Simulation summary

* monoclinic Sc3Sb2Te (space group C2/m), (100) slab, 14.5 Å film: HSE06 hybrid DFT (remark: doubtful: it includes the strain energy of another functional's geometry) γ_surf 0.51 J/m2
* monoclinic ordered AgAlS0.5Te1.5 (space group C2), O_S center, 1 in 4: r2SCAN meta-GGA substitution energy -1.84 eV
* rhombohedral CoSnF6 (space group R-3), Mn_Co center, 1 in 4: DFT (PBEsol) total spin magnetic moment of the cell 14 μB, highest spin moment of any atom 4.292 μB
* monoclinic ordered Ge0.4Si0.6 (space group C2/c), (100) slab, 8.7 Å film, hydrogen-capped: r2SCAN meta-GGA calculated direct gap E_g,dir 2.113 eV
* WV2IrO8 (space group Imm2), (010) surface, 9.9 Å film: DFT (PBEsol) electronic density of states near the Fermi level (within about 0.2 eV) 0.369 states/eV per atom, spin polarization near E_F 96.50 %, highest spin moment of any atom 1.014 μB
* hexagonal Y2NiGe3 (space group P6/mmm): HSE06 hybrid DFT electronic density of states near the Fermi level (within about 0.4 eV) 0.289 states/eV per atom
* orthorhombic Rh4Cu3NiAl4 (space group Amm2): N12 (remark: doubtful: this method may have relaxed the cell to another structure than the given one) average volume per atom 14.5 Å^3/atom
* tetragonal Fe2NiP (space group I-4), (110) slab, 12.5 Å film: DFT (PBEsol) γ_surf 1.85 J/m2
* orthorhombic ordered Cs0.5Rb0.5Mg0.5Cd0.5Sb (space group Pmm2): HSE06 hybrid DFT calculated bandgap 0.78 eV
* rhombohedral ordered Mg0.2Zn0.8S0.6Te0.4 (space group R3m), (11-20) slab, 6.0 Å film: HSE03 CBM depth below vacuum 3.21 eV
* triclinic Pb7SSe2Te4 (space group P1), Pb_i^{0} center, 28-atom cell: HSE12s calculated maximum gap around the Fermi energy 0.224 eV, calculated gap between the highest occupied and lowest unoccupied levels 0.167 eV
* K2TlBr3 (space group Immm), (010) surface, 16.3 Å film: HSE06 hybrid DFT average nearest-neighbour interatomic distance 3.297 Å, vertical distance between the film's topmost and bottommost nuclei 13.43 Å, minimum nearest-neighbour distance 3.235 Å